O₃ on unterminated 4H-SiC(112̄0), associative (non-dissociative) adsorption at 0.93 nm⁻²; r2SCAN+rVV10 (remark: at best metastable, as a reacted form is lower in r2SCAN+rVV10); shortest O_ads–Si_surf bond distance 1.71 Å; shortest O_ads–C_surf bond distance 1.42 Å; largest change in O-O bond length on adsorption 0.221 Å
amorphous In-Ga oxide (In:Ga = 1:5), Ga atom (bonded to 4 O; 3.38 Å from the defect) at an O vacancy (charge +2; the missing O was bonded to 3 Ga; nearest metals Ga at 1.4 Å, Ga at 2.2 Å, Ga at 2.4 Å, Ga at 3.4 Å and Ga at 3.5 Å); LAK on r2SCAN geometries (remark: such values missed their lab check; a learned potential made the glass; the structure isn't a minimum in HSE06; includes a lasting rearrangement of the glass); ⁷¹Ga quadrupole coupling C_Q (eQV_zz/h) 15.2 MHz
amorphous mixed oxide of indium, gallium and zinc in the atomic proportions 4:1:1, O atom (bonded to 1 In, 1 Ga and 1 Zn; 3.75 Å from the defect) at an O vacancy (charge 0; the missing O was bonded to 2 In, 1 Ga and 1 Zn; nearest metals Zn at 1.7 Å, Ga at 1.7 Å, In at 2.4 Å, In at 2.4 Å and Ga at 3.3 Å); DFT (r2SCAN) (remark: such values missed their lab check; a learned potential made the glass); ¹⁷O quadrupole coupling C_Q (eQV_zz/h) 5.02 MHz; EFG asymmetry parameter η 0.43
a-InGaZnO₄ at a low density of 4.75 g/cm³, nearest metal to an H on metal at an O vacancy holding one H (charge -1; with two electrons trapped on metals); r2SCAN ΔSCF (remark: not checked against measurements; a learned potential made the glass; most sites may ionize in a larger cell; some sites include a lasting rearrangement of the glass; most sites are probably less stable than at charge +1); 1-sigma scatter of the Ga 2p core-electron binding energy shift (ΔCEBE) across 17 sites where the atom concerned is gallium 0.27 eV
hydroxylated monoclinic HfO₂ (1̄11) facet with 2.3 terminal OH and 2.3 μ-OH groups per nm², Ti atom (bonded to 4 I, and to O of the surface) of intact adsorbed TiI4, surface coverage 0.76 nm⁻²; r2SCAN ΔSCF on r2SCAN+rVV10 geometries (remark: not checked against measurements; a bond of the surface opens; less sure, as electrons probably drifted into a level that the hole pulls down; less sure for a transition metal in a compound); core-level Ti 2p3/2 binding-energy shift (relative to Ti bonded to 4 I in gaseous titanium tetraiodide) -0.93 eV; final-state (screening) part of the Ti 2p3/2 shift (relative to Ti bonded to 4 I in gaseous titanium tetraiodide) -1.00 eV
bare hexagonal La2O3(0001), Mo atom (bonded to 6 C) of intact adsorbed Mo(CO)6, coverage 0.83 per nm²; r2SCAN ΔSCF on r2SCAN+rVV10 geometries (remark: not checked against measurements; a bond of the surface opens; a little less sure, as it converged slowly; less sure for a transition metal in a compound); Mo 3d5/2 BE shift from Mo bonded to 6 C in gaseous hexacarbonylmolybdenum -2.19 eV; final-state (screening) part of the Mo 3d5/2 shift (relative to Mo bonded to 6 C in gaseous hexacarbonylmolybdenum) -1.07 eV
Al₂O₃(11̄02) (α phase, clean surface), surface Al atom (bonded to 5 O, and to N of the adsorbate; 0.2 Å below the adsorbate-free surface's top heavy atom) beside intact adsorbed aniline, surface coverage 0.82 nm⁻²; r2SCAN+rVV10; minimum Al–O bond length 1.79 Å; max. Al-O bond distance 2.04 Å; surface–adsorbate Al–N bond length 2.06 Å
clean W(110) surface after uptake of 1.2 I atoms/nm², reaction I(g) → I(surface), 0.85 nm² slab cell; RPBE//r2SCAN+rVV10 (remark: r2SCAN+rVV10 missed its lab check); coverage-averaged reaction energy, 0 → this coverage -2.96 eV
the reaction H2* + O* → OH* + H* on Si-terminated Mo3Si(110) precovered with 14.8 O per nm², 1.35 nm² cell; harmonic transition-state theory on RPBE//rev-vdW-DF2 (remark: the surface itself rearranges; the layer rearranges into a higher form than its reference, and a lower one may exist; the layer has a lower arrangement that the search missed; may be too fast, as any rise to the separated fragments isn't counted); log10 of the backward rate constant in site⁻¹ s⁻¹ at 300 °C and unit coverages -12.0
NiAl(110)-supported Pt_6 cluster (bare support), lowest-energy 3D or upright configuration; r2SCAN+rVV10; minimum intra-cluster Pt-Pt bond length 2.66 Å; distance to the nearest surface Al atom 2.35 Å; Q_Bader of the cluster -5.24 e; sum of the Hirshfeld spin moments of the cluster atoms 0.0 μ_B; energy to detach the cluster from the support with its shape held frozen (positive if bound) 16.89 eV
InGaZnO₄ (space group R3m) with 6.25% Lu substitution on the In sublattice (7.7×10²⁰ cm⁻³), crystalline, separate Ga and Zn layers, periodic dopants (q = 0), undoped r2SCAN cell, w/o SOC; LAK on r2SCAN geometries (remark: not checked against measurements); number of delocalized host-band carriers per dopant atom 0.00
gaseous Al(OAc), name: (acetato)aluminium; binary-encounter-Bethe (BEB) theory on G0W0 levels//ωB97X-D3(BJ) (remark: not checked against measurements); Maxwellian-averaged ionization rate coefficient at an electron temperature of 2 eV 5.5e-16 m³/s; Maxwellian-averaged ionization rate coefficient at an electron temperature of 3 eV 3.3e-15 m³/s; Maxwellian-averaged ionization rate coefficient at an electron temperature of 5 eV 1.7e-14 m³/s; Maxwellian-averaged ionization rate coefficient at an electron temperature of 10 eV 8e-14 m³/s